{"formula": "cleavage of HI* to H* + I* on Mo(110) with a preadsorbed Br adlayer of areal density 6.2 nm⁻²", "case": "1.12 nm² cell", "xc": "harmonic transition-state theory on r2SCAN+rVV10//rev-vdW-DF2", "remark": "the same calculation in rev-vdW-DF2 missed its lab check on clean surfaces' barriers; any barrier to entering the layer is left out; the saddle is mainly another motion than the bond's breaking", "log10(s_r) at 300 °C, with s_r the reactive sticking coefficient without blocking by the layer": 0.0}
{"formula": "Zn(C2H5)2* dissociation to Zn(C2H5)* + C2H5* on C2H5-precovered Rh(111) (5.0 C2H5 nm⁻²)", "case": "1.01 nm² cell", "xc": "harmonic transition-state theory on RPBE//rev-vdW-DF2", "remark": "the saddle has no imaginary mode on a rigid slab; getting through the layer probably has a higher barrier; the saddle is mainly another motion than the bond's breaking; may be too fast, as any rise to the separated fragments isn't counted", "log10(s_r) at 300 °C, with s_r the reactive sticking coefficient without blocking by the layer": -20.5}
{"formula": "the reaction Ru(dmpd)2* → Ru(CH3C(CH)CHC(CH2)CH3)(dmpd)* + H* on Ru(0001) precovered with 7.5 CO per nm²", "case": "1.59 nm² cell, dmpd: 2,4-dimethylpentadienyl", "xc": "harmonic transition-state theory on RPBE//rev-vdW-DF2", "remark": "any barrier to entering the layer is left out; may be too fast, as any rise to the separated fragments isn't counted", "log10(s_r) at 300 °C, with s_r the reactive sticking coefficient without blocking by the layer": -36.4}
{"formula": "reaction Ir(EtCp)(cod)* → Ir(cyclo[CCH2CH2CHCHCH2CH2CH])(EtCp)* + H* on Ir(211) precovered with 1.1 (EtCp) per nm²", "case": "1.82 nm² cell, cod: 1,5-cyclooctadiene", "xc": "harmonic transition-state theory on rev-vdW-DF2", "remark": "this method missed its lab check on clean surfaces' barriers; the barrier may be far too high, as the path may not begin at the reactant's lowest pose; the layer rearranges into a higher form than its reference, and a lower one may exist; the search may have missed a lower arrangement of the layer; any barrier to entering the layer is left out; may be too fast, as any rise to the separated fragments isn't counted", "log10(s_r) at 300 °C, with s_r the reactive sticking coefficient without blocking by the layer": 0.0}